DFT results

PBEsol run on In5Al2PAs6 (space group Imm2), neutral As self-interstitial, 28-atom cell, from the pure elements (remark: doubtful) finished: defect formation energy = 2.6 eV
PET-OMat-S+D3(BJ) (machine-learned potential) run on ordered NbGa1.5Al1.5 (space group P-4m2), neutral Ga-on-Al antisite defect (next to 4 Al, 4 Ga and 4 Nb), 32-atom cell, from the pure elements finished: defect formation energy = 0.2 eV
HSE06 run on SrRh6SiAs3 (space group P-6m2), neutral missing As atom, 33-atom cell, from the pure elements (remark: doubtful: it includes the strain energy of another functional's geometry) finished: defect formation energy = 2.9 eV
r2SCAN run on Sc2Pt3CuSi4 (space group P-4m2), neutral Si self-interstitial, 40-atom cell, from the pure elements finished: defect formation energy = 2.4 eV
PBEsol run on Sc5Ge3 (space group Fmmm), neutral H at an interstitial site, 32-atom cell, Ge-rich finished: defect formation energy = -1.2 eV
N12 run on Ti2NbZn (space group P4/mmm), neutral Nb vacancy, 32-atom cell, from the pure elements (remark: doubtful: it includes the strain energy of another functional's geometry) finished: defect formation energy = 2.0 eV
PBEsol run on Sr3Al2MoO9 (space group P-3m1), neutral Sr vacancy (site 2 of 2), 45-atom cell, from the pure elements finished: defect formation energy = 8.2 eV
r2SCAN+SOC run on Sc2MoGa5 (space group I4mm), neutral Mo vacancy, 32-atom cell, from the pure elements (remark: doubtful: it includes the strain energy of another functional's geometry) finished: defect formation energy = 0.9 eV
SOGGA run on PbSn3Te4 (space group Cmmm), neutral Te-on-Sn antisite defect (site 1 of 2), 32-atom cell, from the pure elements (remark: doubtful: it includes the strain energy of another functional's geometry) finished: defect formation energy = 1.5 eV
HSE06 run on La4AsTe7 (space group P-4m2), neutral As self-interstitial, 24-atom cell, from the pure elements (remark: doubtful: it includes the strain energy of another functional's geometry) finished: defect formation energy = 3.4 eV
PBEsol run on MgCd6ZnS8 (space group P-42m), neutral Mg-on-Cd antisite defect (site 1 of 3), 32-atom cell, from the pure elements finished: defect formation energy = -1.6 eV
r2SCAN+SOC run on InSbTe2 (space group P4/mmm), neutral Sb vacancy, 32-atom cell, from the pure elements (remark: doubtful: it includes the strain energy of another functional's geometry) finished: defect formation energy = -0.4 eV